Calculated properties

With r2SCAN+rVV10, we obtain for Ti(OMe)4 adsorbed on fluorinated monoclinic HfO2(-111), with 18.3 F per nm² (non-dissociative adsorption, θ = 0.76 nm⁻²) (remark: the surface is metastable, as it has a lower form; a bond of the surface opens) a shortest bond length between an O atom of the adsorbate and an Hf atom of the surface of 2.12 Å, a shortest bond length between an Ti atom of the adsorbate and an F atom of the surface of 2.09 Å, a maximum change in Ti–O bond length upon adsorption of 0.242 Å and a maximum change in C–O bond length upon adsorption of 0.050 Å.